First-principles data

Q: What does DFT-LDA give for a sheet of NbGeTe4 (Cmc21) (2 layers)?
A: The workfunction is 4.7 eV.

Task: estimate the GGA-PBEsol result for a (110) slab of NbTi (No. 221) (13.7 Å film).
Answer: workfunction 4.6 eV